Task: estimate the HSE06 on r2SCAN geometries result for a Zn atom (bonded to 4 O at 1.91 to 2.07 Å) in Ga-Zn-O in the amorphous phase (Ga:Zn at. ratio 1:1) (defect-free quenched configuration #5) (remark: such values missed their lab check; a learned potential made the glass).
Answer: C_Q (e²qQ/h) of ⁶⁷Zn -24.0 MHz

Q: What does r2SCAN meta-GGA give for a Zn atom (bonded to 4 O; 3.86 Å from the defect) at an O vacancy (charge 0; the missing O was bonded to 1 In and 3 Zn; nearest metals Zn at 1.7 Å, Zn at 1.9 Å, Zn at 2.0 Å, In at 2.6 Å and Zn at 3.1 Å) in In-Zn-O in the amorphous phase (In:Zn at. ratio 1:5) (remark: such values missed their lab check; a learned potential made the glass; it may ionize in a larger cell)?
A: The C_Q (e²qQ/h) of ⁶⁷Zn is -36.3 MHz and the quadrupolar asymmetry parameter ηQ is 0.66.

Task: estimate the LAK on r2SCAN geometries result for a Zn atom (bonded to 4 O; 3.39 Å from the defect) at an O vacancy holding one H (charge -1; as H on metal; the missing O was bonded to 1 Ga and 2 Zn; nearest metals Zn at 1.4 Å, Ga at 1.6 Å, Zn at 2.3 Å, Zn at 3.2 Å and Zn at 3.3 Å) in Ga-Zn-O in the amorphous phase (Ga:Zn at. ratio 1:2) (remark: such values missed their lab check; a learned potential made the glass; metals trap two of the electrons, and in HSE06 such forms are almost never as stable as charge +1).
Answer: C_Q (e²qQ/h) of ⁶⁷Zn 39.8 MHz

Task: estimate the LAK on r2SCAN geometries result for a Zn atom (bonded to 5 O; to 4 O without the defect; 3.92 Å from the defect) at an O vacancy (charge 0; the missing O was bonded to 1 In and 3 Zn; nearest metals Zn at 1.7 Å, Zn at 1.8 Å, In at 2.2 Å, Zn at 2.7 Å and In at 3.0 Å) in In-Zn-O in the amorphous phase (In:Zn at. ratio 1:2) (remark: such values missed their lab check; a learned potential made the glass; it may ionize in a larger cell; includes a lasting rearrangement of the glass).
Answer: C_Q (e²qQ/h) of ⁶⁷Zn 18.6 MHz

Q: What does HSE06 on r2SCAN geometries give for a Zn atom (bonded to 6 O at 2.08 to 2.46 Å) in a-In–Ga–Zn–O with cation ratio In:Ga:Zn = 1:3:6 (defect-free quenched configuration #6) (remark: such values missed their lab check; a learned potential made the glass)?
A: The C_Q (e²qQ/h) of ⁶⁷Zn is -14.8 MHz.